Computed values

We ran DFT (r2SCAN) on Ni4SiGe3 (Pm) (-1.5% biaxial strain in the (010) plane) and found that its maximum distance from Si to its first-shell neighbors is 2.409 Å and its ε_⊥ (normal to the (010) plane) is 1.847 %.
When Ir4SiGe (Pmn21, orthorhombic) is calculated with DFT (r2SCAN), the maximum distance from Si to its first-shell neighbors is 2.525 Å.
When W4Ge3Si5 (Cm, monoclinic) (biaxial ε_∥ = +1.2%, (010) plane) is calculated with DFT (r2SCAN), the maximum distance from Si to its first-shell neighbors is 2.742 Å and the ε_⊥ (normal to the (010) plane) is -0.398 %.
We ran DFT (r2SCAN) on orthorhombic barium disilicide (Pnma, orthorhombic) (biaxial ε_∥ = +3.6%, (100) plane) and found that its maximum distance from Si to its first-shell neighbors is 2.413 Å and its ε_⊥ (normal to the (100) plane) is -2.747 %.
When V2CrSi6 (C222, orthorhombic) (biaxial ε_∥ = +2%, (100) plane) is calculated with DFT (r2SCAN), the maximum distance from Si to its first-shell neighbors is 2.686 Å and the ε_⊥ (normal to the (100) plane) is -0.696 %.
We ran DFT (r2SCAN) on Hf3SiO (Cmcm, orthorhombic) (P = 1.5 GPa) and found that its maximum distance from Si to its first-shell neighbors is 2.778 Å and its volume change is -0.835 %.
We ran DFT (r2SCAN) on zinc silicate-V (Imma, orthorhombic) (biaxial ε_∥ = -2.4%, (100) plane) and found that its maximum distance from Si to its first-shell neighbors is 1.685 Å and its ε_⊥ (normal to the (100) plane) is 2.070 %.
When La2Rh2SiGeN2 (Imma, orthorhombic) (P = 5 GPa) is calculated with DFT (r2SCAN), the maximum distance from Si to its first-shell neighbors is 1.756 Å and the volume change is -3.073 %.
We ran DFT (r2SCAN) on barium metasilicate (BaSiO3) (P212121, orthorhombic) (biaxial ε_∥ = -1.2%, (100) plane) and found that its maximum distance from Si to its first-shell neighbors is 1.669 Å and its ε_⊥ (normal to the (100) plane) is 0.752 %.
When monoclinic Pt3Si (biaxial ε_∥ = -3%, (100) plane) is calculated with DFT (r2SCAN), the maximum distance from Si to its first-shell neighbors is 2.603 Å and the ε_⊥ (normal to the (100) plane) is 4.377 %.
When Ni2GeSi (P21/m) (+2% biaxial strain in the (001) plane) is calculated with DFT (r2SCAN), the maximum distance from Si to its first-shell neighbors is 2.434 Å and the ε_⊥ (normal to the (001) plane) is -1.893 %.
We ran DFT-PBEsol on SnGe4Si7 (Cm, monoclinic) (biaxial ε_∥ = -3%, (010) plane) and found that its maximum distance from Si to its first-shell neighbors is 2.508 Å and its ε_⊥ (normal to the (010) plane) is 1.894 %.